First-principles data

Task: estimate the r2SCAN+rVV10 result for ferroelectric orthorhombic ZrO$_2$(100) on top of SiO$_2$(001) (P4$_3$2$_1$2).
Answer: work of separation 2.45 J/m² and interface dipole -0.80 eV

Task: estimate the r2SCAN+rVV10 result for hexagonal CaAgP(10$\bar{1}$0) on top of trigonal Ge$_2$As$_2$Te$_5$(0001).
Answer: work of separation 0.85 J/m², shortest distance across 3.13 Å and interface dipole -0.93 eV

Q: What does r2SCAN+rVV10 give for trigonal GeO$_2$(10$\bar{1}$1) on top of trigonal SiO$_2$(01$\bar{1}$1)?
A: The work of separation is 2.20 J/m² and the interface dipole is 0.19 eV.

Q: What does r2SCAN+rVV10 give for Ia-3 Sc2O3(100) on Pnma Sr3GeO(010)?
A: The work of separation is 1.56 J/m² and the interface dipole is 1.39 eV.

Task: estimate the r2SCAN+rVV10 result for I-42d CuAlSe2(101) on Ia-3d Y3Al5O12(110).
Answer: work of separation 1.25 J/m² and interface dipole 1.17 eV

Q: What does r2SCAN+rVV10 give for cubic MgAu(100) on top of trigonal GeO$_2$(10$\bar{1}$1) (remark: this method failed a lab check: work of separation)?
A: The work of separation is 2.23 J/m².

Q: What does r2SCAN+rVV10 give for tetragonal NbAs(001) on top of orthorhombic perovskite NaMgF$_3$(101) (remark: this method failed a lab check: work of separation)?
A: The work of separation is 0.34 J/m².

Task: estimate the r2SCAN+rVV10 result for β′-NbRu(101) on top of cubic BAs(100) (remark: this method failed a lab check: work of separation).
Answer: work of separation 3.16 J/m²